DFT results

1. Ga₂InOs (P-42₁m, #113): HSE calculated Eg^dir 1.22 eV
2. Cu₂O₅S (C2/m, #12), (10-1) slab: r²SCAN ionization potential 7.02 eV
3. NiMn(BO3)2 (R-3), (10-14) surface: r2SCAN+U surface formation energy 1.10 J m-2
4. scheelite-type MoCaO₄ (I4₁/a, #88), (101) slab: r²SCAN surface formation energy 0.67 J m-2
5. Si₄B₃O₁₁N (P-6, #174): GW (G₀W₀@r2SCAN) calculated Eg 7.37 eV
6. TiZr₃Pb₄O₁₂ (R3m, #160), (10-17) slab: r²SCAN surface formation energy 1.01 J m-2
7. Cr₃Mg₁₆S₁₉ (R3, #146): HSE calculated Eg 1.71 eV
8. SnHf₂B (P6₃/mmc, #194), spin-orbit: if heavy: the bands' velocities (r2SCAN, with PBEsol's spin-orbit correction) ħω_p (r²SCAN) 4.20 eV
9. LaSb₃Te₇Se₂ (R3m, #160): r²SCAN formation energy per atom -0.48 eV/atom
10. Na2PbNiO4 (C2/c): r2SCAN+U K0 111 GPa
11. Pt₃Zr (P6₃/mmc, #194), (10-10) slab: r2SCAN+rVV10 work function 5.29 eV
12. Pa₃AgN₄SeS (R3m, #160): HSE calculated Eg^dir 2.21 eV, ρ 9.24 g/cm3